## amorphous InGaZnO4 (cooled at 3 K/ps), O atom (bonded to 2 In, 1 Ga and 1 Zn at 1.91 to 2.20 Å), defect-free, quenched sample 1
HSE06 on r²SCAN geometries results
remark: such values missed their lab check; a learned potential made the glass
quadrupole coupling C_Q of ¹⁷O: 3.98 MHz

## amorphous phase of In-Ga-Zn-O with 5:1:6 cation stoichiometry, O atom (bonded to 1 In, 1 Ga and 1 Zn at 1.85 to 2.18 Å), sample 1, generated by quenching, no defect introduced
r²SCAN with semicore states results
remark: such values missed their lab check; a learned potential made the glass; the sign means little, as η is near 1
quadrupole coupling C_Q of ¹⁷O: 3.67 MHz

## amorphous phase of In-Ga-Zn-O with 2:1:1 cation stoichiometry, O atom (bonded to 3 In and 1 Zn; 3.23 Å from the defect) at an O vacancy holding one H (charge -1; as H on metal; the missing O was bonded to 1 In and 2 Ga; nearest metals Ga at 1.8 Å, In at 2.1 Å, Ga at 2.7 Å, In at 3.2 Å and Zn at 3.3 Å)
LAK on r²SCAN geometries results
remark: such values missed their lab check; a learned potential made the glass; it may ionize in a larger cell; metals trap two of the electrons, and in HSE06 such forms are almost never as stable as charge +1; includes a lasting rearrangement of the glass
quadrupole coupling C_Q of ¹⁷O: 2.29 MHz

## amorphous phase of In-Ga-Zn-O with 1:4:1 cation stoichiometry, O atom (bonded to 1 In and 2 Ga; 3.04 Å from the defect) at interstitial H (charge -1; as a hydroxyl; nearest metals Ga at 2.4 Å, Zn at 2.6 Å, In at 2.8 Å, In at 2.9 Å and Ga at 3.2 Å)
LAK on r²SCAN geometries results
remark: such values missed their lab check; a learned potential made the glass; metals trap two of the electrons, and in HSE06 such forms are almost never as stable as charge +1
quadrupole coupling C_Q of ¹⁷O: 5.30 MHz